Simulation summary

A surface W atom (bonded to 10 W, and to 2 C and Mo of the adsorbate; 0.1 Å above the adsorbate-free surface's top heavy atom) beside intact adsorbed Mo(C6H6)2 on clean W(110) surface (coverage 0.88 per nm²) was studied in r2SCAN+rVV10 (remark: partly dissociated, with a bond stretched by over 18%), where its smallest bonded W–W distance equals 2.68 Å, its largest bond length d(W–W) equals 3.25 Å, its length of the shortest tungsten–carbon bond to the adsorbate equals 2.32 Å, its length of the longest tungsten–carbon bond to the adsorbed species equals 2.33 Å and its bond length between surface W and adsorbate Mo equals 2.98 Å.